Calculated properties

We ran vdW-DF-C09 on Ru3Al (#225) and found that its total magnetic moment per atom is 0.30 μ_B/atom.